First-principles data

With RPBE on r2SCAN geometries, we obtain for Li on Ti's site in amorphous Ru50Ti50 (mean over sites) (remark: the same calculation in r2SCAN missed its lab check; a learned potential made the glass; only 1 site gave a value; sites were chosen for an easy hop of the host's atom) an activation energy of the vacancy hop relative to Ti's own (barrier difference less binding) of -0.30 eV. Calculations on Ti-site B in amorphous Ru₅₀Ti₅₀ (mean of the per-site values) with r2SCAN meta-GGA (remark: this method missed its lab check; a learned potential made the glass; only 1 site gave a value; sites were chosen for an easy hop of the host's atom) yield an activation energy of the vacancy hop relative to Ti's own (barrier difference less binding) of -1.34 eV. With RPBE on r2SCAN geometries, we obtain for Ti-site Zn in amorphous Ru₅₀Ti₅₀ (mean of the per-site values) (remark: the same calculation in r2SCAN missed its lab check; a learned potential made the glass; only 1 site gave a value; sites were chosen for an easy hop of the host's atom) an activation energy of the vacancy hop relative to Ti's own (barrier difference less binding) of -0.08 eV.